{"formula": "Be2Si2P3As", "sg": "C2, #5", "xc": "HSEsol", "calculated smallest direct gap [eV]": 1.691}
{"formula": "YAgO2", "sg": "C2/m, #12", "xc": "HSE06 hybrid DFT", "calculated smallest direct gap [eV]": 4.424}
{"formula": "SrSO4", "sg": "I41/amd, #141", "case": "on the lattice of CaSO4", "xc": "HSEsol", "calculated smallest direct gap [eV]": 8.438}
{"formula": "ordered Si0.5Ge0.5", "sg": "Imm2, #44", "case": "-1.6% biaxial strain in the (001) plane", "xc": "evGW0@r2SCAN", "calculated smallest direct gap [eV]": 0.948}
{"formula": "Ba2ScO3Cl", "sg": "P4/nmm, #129", "xc": "HSE06 hybrid DFT", "calculated smallest direct gap [eV]": 5.237}
{"formula": "Ba2MgS3", "sg": "P-3m1", "xc": "r2SCAN0+SOC", "calculated smallest direct gap [eV]": 4.318}
{"formula": "ZnS", "sg": "P3m1, #156", "case": "+1.6% biaxial strain in the (0001) plane", "observed": "unstrained ZnS (sphalerite, F-43m): band gap = 3.6 eV (at Γ)", "xc": "evGW@r2SCAN", "calculated smallest direct gap [eV]": 3.799}
{"formula": "Ca2SnS3", "sg": "P-3m1, #164", "xc": "WC", "calculated smallest direct gap [eV]": 1.552}